Simulation summary

Crystal, Case, Functional, Remark, Harmonic wave number of the lowest-energy mode in the band [cm-1], max. harmonic freq. in the band [cm-1]
amorphous SiO2 with 4.1 OH per nm², "band of the antisymmetric deformation of CH3 bonded to Si (4 modes per cell) at the reacting site after the step O-H* + SiMe3(OMe) → O-SiMe2(OMe)* + CH4, 1.5 nm² cell", r2SCAN+rVV10, "such values missed their lab check in r2SCAN+rVV10; one small patch, and a learned potential made the glass; the product may have lower forms", 1432, 1448